Computed values

| formula | space group | system | method | result | expt. |
|---|---|---|---|---|---|
| Sc13Hf15N29 | R3m | - | r2SCAN+rVV10 | density 9.30 g/cm³; energy above competing phases 31 meV/atom; cohesive energy 7.30 eV/atom; states at Fermi level 0.19 per eV per atom | - |
| Ca5Ag4Mg5F24 | P21/c | - | r2SCAN meta-GGA | density 4.23 g/cm³; energy above competing phases 21 meV/atom; cohesive energy 4.77 eV/atom | - |
| Ba8Pd8O23 | P-1 | - | r2SCAN+U | density 6.42 g/cm³; energy above competing phases 30 meV/atom | - |
| LuZr2TaPbC3 | P63mc | - | r2SCAN meta-GGA | density 10.41 g/cm³; energy above competing phases 28 meV/atom; cohesive energy 6.97 eV/atom; states at Fermi level 0.27 per eV per atom | - |
| CaNdTl2 | P4/mmm | - | BEEF-vdW | density 8.03 g/cm³; states at Fermi level 0.64 per eV per atom | - |
| NaSrGaO3 | Cc | - | r2SCAN meta-GGA | density 4.07 g/cm³; energy above competing phases 30 meV/atom; cohesive energy 4.71 eV/atom | - |
| Mg3Ag5 | Pmma | spin-unpolarized | r2SCAN meta-GGA | density 7.15 g/cm³; cohesive energy 2.59 eV/atom; states at Fermi level 0.278 per eV per atom | - |
| Na10TaGaP6 | Cm | - | r2SCAN meta-GGA | density 2.65 g/cm³; energy above competing phases 52 meV/atom; cohesive energy 2.88 eV/atom | - |
| Sc6Ni15Si7 | R-3m | - | r2SCAN meta-GGA | density 6.07 g/cm³; energy above competing phases 111 meV/atom; cohesive energy 5.19 eV/atom; states at Fermi level 0.57 per eV per atom | - |
| In2(CN2)3 | Pnnm | - | r2SCAN meta-GGA | density 3.85 g/cm³; cohesive energy 5.12 eV/atom | - |
| TaNbWRe | F-43m | - | r2SCAN meta-GGA | density 16.21 g/cm³; cohesive energy 7.74 eV/atom; states at Fermi level 0.438 per eV per atom | - |
| HfPt5Sn | P4/mmm | - | DFT-LDA | density 17.91 g/cm³; energy above competing phases 30 meV/atom; states at Fermi level 0.08 per eV per atom | - |
| ZnSiN2 | I-42d | - | r2SCAN meta-GGA | density 4.93 g/cm³; energy above competing phases 7 meV/atom; cohesive energy 4.89 eV/atom | - |
| Ca3MoO6 | R-3 | - | DFT (PBEsol) | density 3.81 g/cm³; energy above competing phases -19 meV/atom | - |
| Al2Hf4N3 | P-3m1 | - | r2SCAN meta-GGA | density 10.49 g/cm³; energy above competing phases 138 meV/atom; cohesive energy 6.53 eV/atom; states at Fermi level 0.34 per eV per atom | - |
| CaHf3N5 | Cmcm | - | r2SCAN meta-GGA | density 9.31 g/cm³; energy above competing phases 150 meV/atom; cohesive energy 6.65 eV/atom; states at Fermi level 0.30 per eV per atom | - |
| TaRu2 | Immm | - | r2SCAN meta-GGA | density 14.12 g/cm³; energy above competing phases 310 meV/atom; cohesive energy 6.87 eV/atom; states at Fermi level 1.29 per eV per atom | - |
| GaO(OH) | R3m | - | r2SCAN+rVV10 | density 4.90 g/cm³; energy above competing phases 31 meV/atom; cohesive energy 4.52 eV/atom | GaO(OH) (orthorhombic, Pnma): density 5.2 g/cm³ |
| Sm3YPt4O14 | R-3m | - | r2SCAN+rVV10 | density 9.45 g/cm³; energy above competing phases 0 meV/atom | - |
| Be2Ge3As2Te | P-4m2 | - | r2SCAN+rVV10 | density 5.07 g/cm³; energy above competing phases 14 meV/atom; cohesive energy 3.80 eV/atom | - |
| Ti4GaGe | P-6m2 | - | revTPSS | density 5.97 g/cm³; states at Fermi level 1.04 per eV per atom | - |
| Sn3O4F4 | Pbcn | - | r2SCAN+rVV10 | density 6.05 g/cm³; energy above competing phases 28 meV/atom; cohesive energy 4.56 eV/atom | - |
| Nd7Pt3H | P63mc | no spin | r2SCAN meta-GGA | density 9.24 g/cm³; states at Fermi level 0.876 per eV per atom | - |
| BaSc31S32 | P4mm | - | r2SCAN meta-GGA | density 3.67 g/cm³; energy above competing phases 50 meV/atom; cohesive energy 5.54 eV/atom; states at Fermi level 0.51 per eV per atom | - |
| Ti2TaOs2Au2 | I4/mmm | - | r2SCAN meta-GGA | density 15.74 g/cm³; energy above competing phases 112 meV/atom; cohesive energy 6.22 eV/atom; states at Fermi level 0.78 per eV per atom | - |
| MnZn2P2 | P-3m1 | - | r2SCAN meta-GGA | density 4.88 g/cm³; energy above competing phases 62 meV/atom; cohesive energy 2.90 eV/atom | - |
| LaBiO4 | P2/c | - | r2SCAN meta-GGA | density 7.63 g/cm³; energy above competing phases 17 meV/atom; cohesive energy 5.09 eV/atom | - |
| Rh2Pd6ZnIn7 | Fd-3m | - | r2SCAN+rVV10 | density 10.73 g/cm³; energy above competing phases 22 meV/atom; cohesive energy 4.21 eV/atom; states at Fermi level 0.22 per eV per atom | - |
| Ge | C2/m | - | r2SCAN+rVV10 | density 5.27 g/cm³; energy above competing phases 38 meV/atom; cohesive energy 4.02 eV/atom; states at Fermi level 0.04 per eV per atom | Ge (diamond, Fd-3m): density 5.32 g/cm³ (298 K), cohesive energy 3.9 eV per atom |
| RhSi | P63/mmc | - | r2SCAN meta-GGA | density 7.45 g/cm³; energy above competing phases 192 meV/atom; cohesive energy 5.71 eV/atom; states at Fermi level 0.34 per eV per atom | RhSi (B20, P213): density 8.3 g/cm³ |
| ordered Ga0.5Al0.5Sb | P-4m2 | - | r2SCAN+rVV10 | density 4.90 g/cm³; energy above competing phases 2 meV/atom; cohesive energy 3.31 eV/atom | - |
| Ca4Be3Au2N4 | Amm2 | - | r2SCAN meta-GGA | density 5.07 g/cm³; energy above competing phases 173 meV/atom; cohesive energy 4.45 eV/atom; states at Fermi level 0.20 per eV per atom | - |